DFT results

| formula | space group | system | functional | remark | excess energy over the bulk crystal (0 K) [eV/atom] | excess energy per nominal surface area (0 K) [J/m²] |
|---|---|---|---|---|---|---|
| Ir | Fm-3m | substrate-free layer, 0.22 nm thick, parallel to the (111) plane, 1-atom-thick layer | PBEsol on rescaled r2SCAN geometries | not checked against measurements; the relaxation wasn't fully converged | 2.308 | 2.91 |
| PtAl | P213 | substrate-free layer, 1.46 nm thick, parallel to the (100) plane, 12 atomic layers, both surfaces Al/Pt-terminated and cleaved 0.92 Å above the next Al/Pt layer | PBEsol on rescaled r2SCAN geometries | not checked against measurements | 0.204 | 1.66 |
| NiSi | Pnma | freestanding [001]-oriented nanowire, 0.57 nm in diameter,, Ni6Si6 per period, 12 atoms in total | RPBE on rescaled r2SCAN geometries | not checked against measurements; partly reconstructed from the ideal cut | 0.933 | 1.74 |